O vacancy plus added NH near the interface between amorphous SiO2 and the amorphous InGaZnO4 beneath it, 1.6 Å into the a-SiO2 from interface 1; HSE06 hybrid DFT (remark: one site in one model; the passivant doesn't stay bonded at the defect; this method missed its lab check); isotropic 14N hyperfine splitting constant of the atom bearing the most spin density, in the +1 charge state 28.7 MHz
C on Ga's site with added H near the interface of Si3N4 on the polar faces of GaN, depth 0.5 Å in the GaN, Ga-polar (0001) face against Si3N4, interface 1; HSE06 hybrid DFT (remark: one site in one model; this method missed its lab check); isotropic 14N hyperfine splitting constant of the atom bearing the most spin density, in the -1 charge state 20.7 MHz